DFT results

Compound & Symmetry & System & Theory & Remark & Energy of formation [eV/atom] \\
\hline
GeSi9 & Cm & - & LAK & doubtful: it includes the strain energy of another functional's geometry & 0.01 \\
Ta2CrC2 & R-3m, no. 166 & spins ferromagnetic & DFT-PBEsol & - & -0.32 \\
Sn2SbI & P-6m2 & - & DFT (LDA) & doubtful: it includes the strain energy of another functional's geometry & -0.26 \\
Hf3W3C5 & Cm, no. 8 & - & MACE-MPA-0 (machine-learned potential) & - & -0.56 \\